S/Cu(110) at a coverage of 11.2 atoms/nm², recoil ejection of S from the surface, kick along the outward normal to the S atom, which has 4 S-Cu bonds to the surface and is outermost, 0.72 nm² cell at 0 K, one trajectory after a recoil of 6.542 eV by r2SCAN molecular dynamics → sphere-integrated magnetic moment on the S after 104.25 fs 1.06 μB